Simulation summary

| Formula | Case | Method | Remark | Result |
|---|---|---|---|---|
| GaN | S_N-H_i complex, charge 0, Cs symmetry, local vibrational mode: the 3rd highest of 3 | RPBE at r2SCAN's lattice | - | harmonic vibrational wavenumber 1179 cm-1 |
| AlN(10-10), with one NH2 on each top Al and one H on each top N | band of the bend of NH bonded to Al and Hf (the higher in wavenumber of 2 such; one mode per cell) at the reacting site after the step N-H* + HfCl4 → N-HfCl3* + HCl, 0.9 nm² cell | HSE06-D3(BJ) | not checked against measurements; the product may have lower forms | IR intensity per cell with the field normal to the surface 78 km/mol |
| gaseous Fe(CO)5⁺ | doublet, cation of: pentacarbonyliron | ωB97X-D3(BJ) | - | vibrational zero-point energy 1.140 eV |
| C interstitial solute at the 22° (10 -9 -1 7)/(5 -11 6 7) asymmetric GB in hcp-Ru | MLIP stability rank 3/101 (rank 1 most stable), solute coverage 0.84 atoms/nm² | DFT-PBEsol | not checked against measurements | solute segregation energy with respect to the most stable solute site in bulk Ru (negative for attraction) -1.78 eV |
| aqueous-phase scission of the Si-O linkage by HF2⁻ in the Si(CH3)(OH)2-OSi(OH)3 cluster representing an organosilicate low-κ dielectric | 3 additional explicit waters, etchant concentration 1 mol/L, associative mechanism, alternative to the lowest-energy path located | PBE0-D3(BJ)/SMD//B3LYP-D4 | this method missed its lab check | largest free energy barrier at 25 °C measured from the reactants or any preceding minimum 66.4 kJ/mol |
| N vacancy with added H near the interface of pseudomorphic Al0.25Ga0.75N on GaN(0001) | 1.6 Å into the GaN from its (0001) gallium-face interface with Al0.25Ga0.75N (interface 1) | HISS | one site in one model; a metastable level in HSE06; its depth differs with its charge; the same calculation in HSE06 missed its lab check | thermodynamic charge transition level ε(+1/0) referenced to the GaN valence band maximum 2.52 eV |
| overlayer of Cl atoms on C49-TiSi2(021) (Si termination, a < c < b) | in-plane cell area 1.36 nm² | r2SCAN+rVV10//rev-vdW-DF2 | not checked against measurements; the surface itself rearranges | mean energy of formation per adsorbate from Cl2(g) at 8.8 per nm² -2.21 eV |
| Pca2_1 HfO2 (001) slab in vacuum (6 cation layers) | polar axis along c, uptake of 4 H2O per face per 26 Å² cell, face polarity as cut | r2SCAN+rVV10 | not checked against measurements; the film left that phase as it relaxed, and what it became depends on the search | ⟨d_bond⟩ in cation layer 1 from the P+ face 2.115 Å; ⟨d_bond⟩ in cation layer 2 from the P+ face 2.111 Å; ⟨d_bond⟩ in cation layer 3 from the P+ face 2.109 Å; ⟨d_bond⟩ in cation layer 4 from the P+ face 2.109 Å; ⟨d_bond⟩ in cation layer 5 from the P+ face 2.111 Å; ⟨d_bond⟩ in cation layer 6 from the P+ face 2.116 Å |